With DFT-HSE06, we obtain for monoclinic La₂PdGe₂ [#12] a N(E) within ~0.4 eV of E_F of 0.412 states/eV per atom.